monoclinic HfO2 (space group P21/c), (010) surface, 7.8 Å film
functional: SevenNet-l3i5+D3(BJ) (machine-learned potential)
surface energy: 2.63 J/m2

TaWMo2 (space group P2/m)
functional: LAK
remark: doubtful: it includes the strain energy of another functional's geometry
formation energy: -0.07 eV/atom

LuBa2Cu3O6 (space group P4/mmm), (101) surface, 3.6 Å film
functional: SevenNet-0 (machine-learned potential)
surface energy: 0.65 J/m2

Li1 Zn1, slab model of the (111) surface, about 11 Å thick, with Cu for the outermost Li
functional: PBE
density of states within about 0.2 eV of the Fermi level: 0.379 states/eV per atom

P1 Sb1 (space group P2₁, No. 4)
functional: LDA
volume: 23.3 Å³/atom

C1 N1 Nb1 Ta1 (space group R3m, No. 160), neutral N vacancy (V_N), 28-atom cell, from the pure elements
functional: PET-OMAD-S (machine-learned potential)
formation energy: 1.76 eV

Mg3La3Tl2Ga (space group P-6)
functional: PBE
density: 6.416 g/cm³
mean distance to the nearest neighbour: 3.083 Å
lattice constant a: 7.771 Å
lattice constant c: 4.792 Å
mean distance from Tl to its 9 nearest neighbours: 3.206 Å
mean distance from Ga to its 9 nearest neighbours: 3.173 Å

Sn2Pt2S3Se3Te2 (space group Pm)
functional: PBEsol
density: 7.189 g/cm³
mean distance to the nearest neighbour: 2.510 Å
lattice constant a: 5.641 Å
lattice constant b: 3.798 Å
lattice constant c: 13.11 Å
β of the conventional cell: 90.22 °